Simulation summary

formula; symmetry; functional; result
Y3CoGa3Sn2; P-62m, no. 189; r2SCAN meta-GGA; "nearest neighbours (Co–Ga) 2.64 Å; nearest neighbours (Y–Co) 2.72 Å; nearest neighbours (Ga–Sn) 2.94 Å"
IrPdCuSn; F-43m, no. 216; r2SCAN meta-GGA; "permittivity at 633 nm (ε1) -3.7; permittivity at 633 nm (ε2) 12"